formula & space group & functional & volume [Å³ per atom] \\
\hline
tetragonal Mo23Rh4Al3 & P4/mmm, no. 123 & r2SCAN meta-GGA & 15 \\